Simulation summary

When Ga₂TeS₅ in No. 1 is calculated with DFT (r2SCAN), the E_f is -0.5 eV per atom.
When Ti₆TeSe in No. 200 is calculated with DFT (r2SCAN), the mass per unit volume is 6.182 g/cm^3, the nearest-neighbor distance averaged over all atoms is 2.609 Å, the a is 5.100 Å, the mean separation ⟨d⟩ between tellurium and its 12 closest neighbors is 2.856 Å and the mean separation ⟨d⟩ between selenium and its 12 closest neighbors is 2.846 Å.
When a neutral vacant Ge site (5-fold site) in LaRuGe₃ in No. 107 (25 atoms per supercell) is calculated with DFT-PBEsol, the electronic density of states near the Fermi level (within about 0.4 eV) is 0.495 states/eV per atom.
When Zr₆RuTeSe in No. 174 is calculated with DFT (LDA), the average volume per atom is 20 Å³/atom.
When the (001) surface of GeSi5 in P2/c (12.3 Å film, hydrogen-capped) is calculated with HISS (remark: doubtful: the cells may differ in a second way, such as a distortion that only some of them made, so their differences needn't come from the stated change), the electron affinity is 3.5 eV.
We ran PET-OMAD-S (machine-learned potential) on Pd₃B₂ in No. 167 and found that its K0 is 213 GPa.
When FeCu₄Se₂S₂ in No. 42 is calculated with hybrid DFT (HSE06), the largest atomic spin magnetic moment is 3.549 μ_B.
We ran hybrid DFT (HSE06) on K₂TlGaF₆ in No. 148 and found that its a is 6.441 Å and its length of lattice vector c is 14.85 Å.
We ran hybrid DFT (HSE06) on a neutral vacant C site (next to 3 Si and 1 Sn) in Sn₂Si₅C₂Ge₅ in No. 1 (28 atoms per supercell) and found that its electronic density of states near the Fermi level (within about 0.4 eV) is 0.148 states/eV per atom.
We ran DFT (r2SCAN) on MgZn₃Bi₂Sb₂N₈ in No. 1 and found that its average volume per atom is 15 Å³/atom.
When a BaAg₃Sb₂(110) slab in No. 12 (film 13.2 angstroms in thickness) is calculated with DFT-PBEsol, the electronic density of states near the Fermi level (within about 0.2 eV) is 0.225 states/eV per atom.
We ran MACE-MPA-0 (machine-learned potential) on Sr₃CaY₂O₆ in No. 8 and found that its E_f is -2.9 eV per atom.
When a substitutional Hf impurity at the Sn site in Ruddlesden–Popper Ba₃Sn₂O₇ (1 out of 4) is calculated with r²SCAN-L (remark: doubtful: it includes the strain energy of another functional's geometry), the substitutional energy is -6.1 eV.
We ran r²SCAN+SOC on La₃RhAu in No. 63 (remark: doubtful: it includes the strain energy of another functional's geometry) and found that its E_f is -0.7 eV per atom.
When a neutral vacant O site (site 1 of 2) in PdO₂F₂ in No. 2 (30 atoms per supercell) is calculated with hybrid DFT (HSE06), the calculated widest gap in the density of states around EF is 2.224 eV and the calculated energy gap between occupied and unoccupied states is 2.224 eV.
When a substitutional Al impurity at the Zn site (site 2 of 2) in ZrPd₅Zn₄ in No. 123 (1 out of 16) is calculated with r²SCAN+SOC, the electronic density of states near the Fermi level (within about 0.4 eV) is 0.415 states/eV per atom.
We ran DFT-PBEsol on a Pt₇Au₂(0001) slab in No. 162 (film 20.6 angstroms in thickness) and found that its surface energy σ is 1.8 J/m^2.
When a MgNiO₃(0001) slab in No. 148 (film 4.5 angstroms in thickness) is calculated with DFT (r2SCAN), the electron affinity is 2.8 eV.
When a substitutional Cr impurity at the Ga site in delafossite AgGaO₂ in No. 166 (1 out of 7) is calculated with PBEsol+U, the total magnetization of the cell is 3 μ_B and the largest atomic spin magnetic moment is 2.917 μ_B.
We ran optB88-vdW on a substitutional Sn impurity at the Si site in MgLaRhSi₂ in No. 119 (1 out of 10) (remark: doubtful: it includes the strain energy of another functional's geometry) and found that its substitutional energy is 0.6 eV.
We ran DFT-PBEsol on a neutral vacant C site (site 2 of 2) in Zr₈C₃N₄ in No. 12 (30 atoms per supercell) and found that its electronic density of states near the Fermi level (within about 0.4 eV) is 0.300 states/eV per atom.
When Fe₅Zn in No. 65 is calculated with DFT-PBEsol, the magnetization M is 1.9 μ_B/atom.
When Hf₆TiN₇ in No. 139 is calculated with r²SCAN+D3(BJ)-ATM, the E_f is -1.9 eV per atom.
When neutral interstitial vanadium in SrHfV₂O₈ in No. 164 (36 atoms per supercell) is calculated with DFT (LDA), the total magnetization of the cell is 5 μ_B and the largest atomic spin magnetic moment is 1.992 μ_B.